Formula	Case	Functional	Remark	Result
Ga + Cs system (two neutral atoms in free space)	lowest electronic state found, unrestricted calculation	scalar-relativistic r²SCAN	-	number of unpaired electrons (n$_α$ − n$_β$) at r = 0.3 Å 2; number of unpaired electrons (n$_α$ − n$_β$) at r = 0.45 Å 4; number of unpaired electrons (n$_α$ − n$_β$) at r = 0.5 Å 4; number of unpaired electrons (n$_α$ − n$_β$) at r = 0.6 Å 4; number of unpaired electrons (n$_α$ − n$_β$) at r = 0.7 Å 2; number of unpaired electrons (n$_α$ − n$_β$) at r = 0.8 Å 2
an isolated pair of neutral Zn and As atoms	lowest electronic state found, spin-unrestricted	scalar-relativistic r²SCAN	-	number of unpaired electrons (n$_α$ − n$_β$) at r = 2 Å 1; number of unpaired electrons (n$_α$ − n$_β$) at r = 2.2 Å 3; number of unpaired electrons (n$_α$ − n$_β$) at r = 2.4 Å 3
As + Te system (two neutral atoms in free space)	lowest electronic state found, unrestricted calculation	scalar-relativistic r²SCAN	the basis may hold a barely bound electron too tightly	number of unpaired electrons (n$_α$ − n$_β$) at r = 0.4 Å 1
I + Bi system (two neutral atoms in free space)	lowest electronic state found, unrestricted calculation	scalar-relativistic ωB97M-V	unlike r2SCAN's	number of unpaired electrons (n$_α$ − n$_β$) at r = 0.6 Å 2; number of unpaired electrons (n$_α$ − n$_β$) at r = 0.7 Å 6; number of unpaired electrons (n$_α$ − n$_β$) at r = 0.9 Å 0.00
H + In system (two neutral atoms in free space)	lowest electronic state found, unrestricted calculation	scalar-relativistic r²SCAN	-	number of unpaired electrons (n$_α$ − n$_β$) at r = 0.25 Å 2; number of unpaired electrons (n$_α$ − n$_β$) at r = 0.3 Å 2; number of unpaired electrons (n$_α$ − n$_β$) at r = 0.35 Å 2; number of unpaired electrons (n$_α$ − n$_β$) at r = 0.4 Å 2; number of unpaired electrons (n$_α$ − n$_β$) at r = 0.45 Å 2; number of unpaired electrons (n$_α$ − n$_β$) at r = 0.5 Å 2
V + Cd system (two neutral atoms in free space)	lowest electronic state found, unrestricted calculation	scalar-relativistic r²SCAN	-	number of unpaired electrons (n$_α$ − n$_β$) at r = 2.2 Å 5; number of unpaired electrons (n$_α$ − n$_β$) at r = 2.4 Å 5; number of unpaired electrons (n$_α$ − n$_β$) at r = 2.6 Å 5
an isolated pair of neutral Rb and Ag atoms	lowest electronic state found, spin-unrestricted	scalar-relativistic r²SCAN	-	number of unpaired electrons (n$_α$ − n$_β$) at r = 0.3 Å 2; number of unpaired electrons (n$_α$ − n$_β$) at r = 0.4 Å 2; number of unpaired electrons (n$_α$ − n$_β$) at r = 0.45 Å 4; number of unpaired electrons (n$_α$ − n$_β$) at r = 0.5 Å 2; number of unpaired electrons (n$_α$ − n$_β$) at r = 0.6 Å 2; number of unpaired electrons (n$_α$ − n$_β$) at r = 0.7 Å 2
Al + Zn system (two neutral atoms in free space)	lowest electronic state found, unrestricted calculation	scalar-relativistic Hartree-Fock	unlike r2SCAN's	number of unpaired electrons (n$_α$ − n$_β$) at r = 1.6 Å 3; number of unpaired electrons (n$_α$ − n$_β$) at r = 1.8 Å 3
Mg + Te system (two neutral atoms in free space)	lowest electronic state found, unrestricted calculation	scalar-relativistic Hartree-Fock	unlike r2SCAN's	number of unpaired electrons (n$_α$ − n$_β$) at r = 0.25 Å 2; number of unpaired electrons (n$_α$ − n$_β$) at r = 0.6 Å 2; number of unpaired electrons (n$_α$ − n$_β$) at r = 2.4 Å 2
an isolated pair of neutral Ge and Sb atoms	lowest electronic state found, spin-unrestricted	scalar-relativistic r²SCAN	-	number of unpaired electrons (n$_α$ − n$_β$) at r = 0.3 Å 1; number of unpaired electrons (n$_α$ − n$_β$) at r = 0.35 Å 1; number of unpaired electrons (n$_α$ − n$_β$) at r = 0.4 Å 3; number of unpaired electrons (n$_α$ − n$_β$) at r = 0.45 Å 3; number of unpaired electrons (n$_α$ − n$_β$) at r = 0.5 Å 3; number of unpaired electrons (n$_α$ − n$_β$) at r = 0.7 Å 1
B + Os system (two neutral atoms in free space)	lowest electronic state found, unrestricted calculation	scalar-relativistic r²SCAN	spin-contaminated, so the true ground state's may differ	number of unpaired electrons (n$_α$ − n$_β$) at r = 1.4 Å 1
H + Ir system (two neutral atoms in free space)	lowest electronic state found, unrestricted calculation	scalar-relativistic r²SCAN	spin-contaminated, so the true ground state's may differ	number of unpaired electrons (n$_α$ − n$_β$) at r = 0.6 Å 0.00; number of unpaired electrons (n$_α$ − n$_β$) at r = 0.7 Å 0.00; number of unpaired electrons (n$_α$ − n$_β$) at r = 0.8 Å 0.00
K + Zr system (two neutral atoms in free space)	lowest electronic state found, unrestricted calculation	scalar-relativistic CCSD(T)	unlike r2SCAN's	number of unpaired electrons (n$_α$ − n$_β$) at r = 1.2 Å 3
an isolated pair of neutral Cu and Sb atoms	lowest electronic state found, spin-unrestricted	scalar-relativistic r²SCAN	-	number of unpaired electrons (n$_α$ − n$_β$) at r = 0.3 Å 2; number of unpaired electrons (n$_α$ − n$_β$) at r = 0.4 Å 2; number of unpaired electrons (n$_α$ − n$_β$) at r = 0.45 Å 0.00; number of unpaired electrons (n$_α$ − n$_β$) at r = 0.5 Å 0.00; number of unpaired electrons (n$_α$ − n$_β$) at r = 0.6 Å 0.00; number of unpaired electrons (n$_α$ − n$_β$) at r = 0.7 Å 0.00
Sr + I system (two neutral atoms in free space)	lowest electronic state found, unrestricted calculation	scalar-relativistic CCSD(T)	unlike r2SCAN's	number of unpaired electrons (n$_α$ − n$_β$) at r = 1.4 Å 1
an isolated pair of neutral Mg and Re atoms	lowest electronic state found, spin-unrestricted	scalar-relativistic r²SCAN	-	number of unpaired electrons (n$_α$ − n$_β$) at r = 0.25 Å 1; number of unpaired electrons (n$_α$ − n$_β$) at r = 0.3 Å 1; number of unpaired electrons (n$_α$ − n$_β$) at r = 0.35 Å 1; number of unpaired electrons (n$_α$ − n$_β$) at r = 0.4 Å 1; number of unpaired electrons (n$_α$ − n$_β$) at r = 0.45 Å 1; number of unpaired electrons (n$_α$ − n$_β$) at r = 0.5 Å 1
an isolated pair of neutral Ca and Ba atoms	lowest electronic state found, spin-unrestricted	scalar-relativistic r²SCAN	spin-contaminated, so the true ground state's may differ	number of unpaired electrons (n$_α$ − n$_β$) at r = 0.3 Å 0.00; number of unpaired electrons (n$_α$ − n$_β$) at r = 0.35 Å 2; number of unpaired electrons (n$_α$ − n$_β$) at r = 0.45 Å 0.00; number of unpaired electrons (n$_α$ − n$_β$) at r = 0.5 Å 0.00; number of unpaired electrons (n$_α$ − n$_β$) at r = 1.5 Å 2; number of unpaired electrons (n$_α$ − n$_β$) at r = 2.6 Å 2
O + Ar system (two neutral atoms in free space)	lowest electronic state found, unrestricted calculation	scalar-relativistic r²SCAN	-	number of unpaired electrons (n$_α$ − n$_β$) at r = 0.1 Å 2; number of unpaired electrons (n$_α$ − n$_β$) at r = 0.125 Å 2; number of unpaired electrons (n$_α$ − n$_β$) at r = 0.15 Å 2; number of unpaired electrons (n$_α$ − n$_β$) at r = 0.2 Å 2; number of unpaired electrons (n$_α$ − n$_β$) at r = 0.25 Å 2; number of unpaired electrons (n$_α$ − n$_β$) at r = 0.3 Å 2
B + V system (two neutral atoms in free space)	lowest electronic state found, unrestricted calculation	scalar-relativistic r²SCAN	-	number of unpaired electrons (n$_α$ − n$_β$) at r = 0.1 Å 2; number of unpaired electrons (n$_α$ − n$_β$) at r = 0.9 Å 2; number of unpaired electrons (n$_α$ − n$_β$) at r = 1 Å 2; number of unpaired electrons (n$_α$ − n$_β$) at r = 1.1 Å 2; number of unpaired electrons (n$_α$ − n$_β$) at r = 1.2 Å 2; number of unpaired electrons (n$_α$ − n$_β$) at r = 1.3 Å 2
Mn + Te system (two neutral atoms in free space)	lowest electronic state found, unrestricted calculation	scalar-relativistic ωB97M-V	unlike r2SCAN's	number of unpaired electrons (n$_α$ − n$_β$) at r = 0.35 Å 3; number of unpaired electrons (n$_α$ − n$_β$) at r = 1 Å 1
Ta + Au system (two neutral atoms in free space)	lowest electronic state found, unrestricted calculation	scalar-relativistic PBE0	unlike r2SCAN's	number of unpaired electrons (n$_α$ − n$_β$) at r = 1.8 Å 2
Sn + Sb system (two neutral atoms in free space)	lowest electronic state found, unrestricted calculation	scalar-relativistic r²SCAN	-	number of unpaired electrons (n$_α$ − n$_β$) at r = 0.8 Å 3; number of unpaired electrons (n$_α$ − n$_β$) at r = 0.9 Å 1; number of unpaired electrons (n$_α$ − n$_β$) at r = 1 Å 1; number of unpaired electrons (n$_α$ − n$_β$) at r = 1.1 Å 1; number of unpaired electrons (n$_α$ − n$_β$) at r = 1.2 Å 1; number of unpaired electrons (n$_α$ − n$_β$) at r = 1.3 Å 1
H + Ti system (two neutral atoms in free space)	lowest electronic state found, unrestricted calculation	scalar-relativistic CCSD(T)	unlike r2SCAN's	number of unpaired electrons (n$_α$ − n$_β$) at r = 0.45 Å 1; number of unpaired electrons (n$_α$ − n$_β$) at r = 0.5 Å 1; number of unpaired electrons (n$_α$ − n$_β$) at r = 0.6 Å 1; number of unpaired electrons (n$_α$ − n$_β$) at r = 0.9 Å 1; number of unpaired electrons (n$_α$ − n$_β$) at r = 1 Å 1; number of unpaired electrons (n$_α$ − n$_β$) at r = 1.1 Å 1
an isolated pair of neutral V and Hg atoms	lowest electronic state found, spin-unrestricted	scalar-relativistic r²SCAN	-	number of unpaired electrons (n$_α$ − n$_β$) at r = 2.2 Å 5; number of unpaired electrons (n$_α$ − n$_β$) at r = 2.4 Å 5; number of unpaired electrons (n$_α$ − n$_β$) at r = 2.6 Å 5
an isolated pair of neutral Co and Cs atoms	lowest electronic state found, spin-unrestricted	scalar-relativistic PBE0	unlike r2SCAN's	number of unpaired electrons (n$_α$ − n$_β$) at r = 0.4 Å 2; number of unpaired electrons (n$_α$ − n$_β$) at r = 0.5 Å 2
Ar + In system (two neutral atoms in free space)	lowest electronic state found, unrestricted calculation	scalar-relativistic LDA	unlike r2SCAN's	number of unpaired electrons (n$_α$ − n$_β$) at r = 0.45 Å 1
Ge + Ag system (two neutral atoms in free space)	lowest electronic state found, unrestricted calculation	scalar-relativistic MP2	unlike r2SCAN's	number of unpaired electrons (n$_α$ − n$_β$) at r = 1.5 Å 1
Mn + Ni system (two neutral atoms in free space)	lowest electronic state found, unrestricted calculation	scalar-relativistic MP2	less sure, as one determinant describes the pair poorly; unlike r2SCAN's	number of unpaired electrons (n$_α$ − n$_β$) at r = 0.5 Å 5; number of unpaired electrons (n$_α$ − n$_β$) at r = 1.8 Å 7
W + Au system (two neutral atoms in free space)	lowest electronic state found, unrestricted calculation	scalar-relativistic r²SCAN	-	number of unpaired electrons (n$_α$ − n$_β$) at r = 0.45 Å 1; number of unpaired electrons (n$_α$ − n$_β$) at r = 0.5 Å 3; number of unpaired electrons (n$_α$ − n$_β$) at r = 0.6 Å 3; number of unpaired electrons (n$_α$ − n$_β$) at r = 0.7 Å 5; number of unpaired electrons (n$_α$ − n$_β$) at r = 0.8 Å 5; number of unpaired electrons (n$_α$ − n$_β$) at r = 0.9 Å 5
I + Os system (two neutral atoms in free space)	lowest electronic state found, unrestricted calculation	scalar-relativistic LDA	unlike r2SCAN's	number of unpaired electrons (n$_α$ − n$_β$) at r = 1.6 Å 1
Si + Ti system (two neutral atoms in free space)	lowest electronic state found, unrestricted calculation	scalar-relativistic r²SCAN	spin-contaminated, so the true ground state's may differ	number of unpaired electrons (n$_α$ − n$_β$) at r = 0.3 Å 2; number of unpaired electrons (n$_α$ − n$_β$) at r = 0.9 Å 2
Cu + Ag system (two neutral atoms in free space)	lowest electronic state found, unrestricted calculation	scalar-relativistic r²SCAN	-	number of unpaired electrons (n$_α$ − n$_β$) at r = 1.4 Å 0.00; number of unpaired electrons (n$_α$ − n$_β$) at r = 1.5 Å 0.00; number of unpaired electrons (n$_α$ − n$_β$) at r = 1.6 Å 0.00; number of unpaired electrons (n$_α$ − n$_β$) at r = 1.8 Å 0.00; number of unpaired electrons (n$_α$ − n$_β$) at r = 2 Å 0.00; number of unpaired electrons (n$_α$ − n$_β$) at r = 2.2 Å 0.00